DFT results

- lithium gadolinium arsenide Li₃GdAs₂ (P-3m1): r2SCAN meta-GGA quadrupole coupling size (As) 7.15 MHz, highest NQR line (As) 3.58 MHz
- zinc manganese titanium oxide ZnMnTi₂O₆ (R3): r2SCAN+U quadrupole coupling size (Mn) 12.3 MHz, highest NQR line (Mn) 3.68 MHz
- LaMg4Ga2 (P42/mnm): r2SCAN meta-GGA quadrupole coupling size (Mg) 2.76 MHz, highest NQR line (Mg) 0.785 MHz, field gradient Vzz (Ga) 4.64 ×10²¹ V/m², field gradient's asymmetry (Ga) 0.09, quadrupole coupling size (Ga) 19.2 MHz, highest NQR line (Ga) 9.61 MHz
- barium copper arsenide BaCuAs (I4₁md): r2SCAN+rVV10 quadrupole coupling size (Cu) 60.4 MHz, highest NQR line (Cu) 30.2 MHz, field gradient Vzz (As) -12.9 ×10²¹ V/m², field gradient's asymmetry (As) 0.16, quadrupole coupling size (As) 97.1 MHz, highest NQR line (As) 48.7 MHz
- cesium copper thorium selenide CsCuThSe₃ (Cmcm): r2SCAN+rVV10 quadrupole coupling size (Cu) 1.82 MHz, highest NQR line (Cu) 0.927 MHz, field gradient Vzz (Th) 7.93 ×10²¹ V/m², field gradient's asymmetry (Th) 0.99, quadrupole coupling size (Th) 596 MHz, highest NQR line (Th) 158 MHz
- sodium strontium neptunium oxide Na₂Sr₂NpO₆ (C2/m): r2SCAN+U quadrupole coupling size (Sr) 55.6 MHz, highest NQR line (Sr) 9.22 MHz
- niobium cobalt silicide NbCoSi (P4/nmm): r2SCAN meta-GGA quadrupole coupling size (Co) 14.0 MHz, highest NQR line (Co) 3.00 MHz, field gradient Vzz (Si) -0.15 ×10²¹ V/m², field gradient's asymmetry (Si) 0.00
- Ag₂SrAsS₄ (I222): r2SCAN meta-GGA quadrupole coupling size (S) 23.0 MHz, highest NQR line (S) 12.1 MHz
- (C₄H₁₀N₂)(C₆H₆O₂) (P-1): r2SCAN+rVV10 quadrupole coupling size (N) 4.38 MHz, highest NQR line (N) 3.53 MHz
- C₁₆H₁₃BBrNO₂ (P2₁): r2SCAN+rVV10 quadrupole coupling size (N) 4.60 MHz, highest NQR line (N) 3.70 MHz, field gradient Vzz (Br) 72.4 ×10²¹ V/m², field gradient's asymmetry (Br) 0.09, quadrupole coupling size (Br) 541 MHz, highest NQR line (Br) 271 MHz
- Cu-In-Sn compound CuInSn₄ (C2/c): r2SCAN meta-GGA quadrupole coupling size (In) 116 MHz, highest NQR line (In) 18.0 MHz
- Ba₆SrZrB₆O₁₈ (R-3): r2SCAN meta-GGA quadrupole coupling size (Sr) 25.9 MHz, highest NQR line (Sr) 4.31 MHz, field gradient Vzz (Zr) 1.90 ×10²¹ V/m², field gradient's asymmetry (Zr) 0.00, quadrupole coupling size (Zr) 8.09 MHz, highest NQR line (Zr) 2.43 MHz
- Ca2Ir3Ga (R-3m): r2SCAN meta-GGA quadrupole coupling size (Ga) 34.1 MHz, highest NQR line (Ga) 17.1 MHz
- Mg-Cu-Ga compound Mg₂Cu₅Ga₄ (Fmmm): r2SCAN meta-GGA quadrupole coupling size (Ga) 34.9 MHz, highest NQR line (Ga) 17.7 MHz
- Ti-Ni-Al compound TiNiAl (P-62m): r2SCAN meta-GGA quadrupole coupling size (Al) 4.17 MHz, highest NQR line (Al) 1.25 MHz
- rubidium lutetium copper selenide RbLuCuSe₃ (Cmcm): r2SCAN+rVV10 quadrupole coupling size (Lu) 498 MHz, highest NQR line (Lu) 106 MHz, field gradient Vzz (Cu) -2.91 ×10²¹ V/m², field gradient's asymmetry (Cu) 0.11, quadrupole coupling size (Cu) 15.5 MHz, highest NQR line (Cu) 7.77 MHz
- calcium copper arsenide CaCu₆As₂ (P4/mmm): r2SCAN meta-GGA quadrupole coupling size (As) 114 MHz, highest NQR line (As) 57.2 MHz
- lanthanum copper gallium germanide La₃CuGa₃Ge₂ (P-62m): r2SCAN meta-GGA quadrupole coupling size (Cu) 8.60 MHz, highest NQR line (Cu) 4.30 MHz, field gradient Vzz (Ga) -4.65 ×10²¹ V/m², field gradient's asymmetry (Ga) 0.76, quadrupole coupling size (Ga) 19.2 MHz, highest NQR line (Ga) 10.5 MHz
- AlSrH₄I (C2/m): r2SCAN meta-GGA quadrupole coupling size (Al) 6.89 MHz, highest NQR line (Al) 2.00 MHz, field gradient Vzz (I) -8.00 ×10²¹ V/m², field gradient's asymmetry (I) 0.36, quadrupole coupling size (I) 133 MHz, highest NQR line (I) 39.0 MHz
- CuK₅O₂S (P4/mmm): r2SCAN+rVV10 quadrupole coupling size (O) 3.51 MHz, highest NQR line (O) 1.05 MHz, field gradient Vzz (S) -0.41 ×10²¹ V/m², field gradient's asymmetry (S) 0.00, quadrupole coupling size (S) 0.696 MHz, highest NQR line (S) 0.348 MHz
- La4N2S (C2/m): r2SCAN meta-GGA quadrupole coupling size (S) 1.99 MHz, highest NQR line (S) 1.03 MHz
- Cu2GaSe2S (Cc): r2SCAN meta-GGA quadrupole coupling size (S) 9.25 MHz, highest NQR line (S) 4.65 MHz
- AlInAu₂Pd₂Hf₂ (P-4m2): r2SCAN meta-GGA quadrupole coupling size (In) 36.9 MHz, highest NQR line (In) 6.15 MHz, field gradient Vzz (Al) 0.53 ×10²¹ V/m², field gradient's asymmetry (Al) 0.00, quadrupole coupling size (Al) 1.88 MHz, highest NQR line (Al) 0.564 MHz
- Mg2AlSbO6 (R3): r2SCAN meta-GGA quadrupole coupling size (Sb) 7.53 MHz, highest NQR line (Sb) 2.26 MHz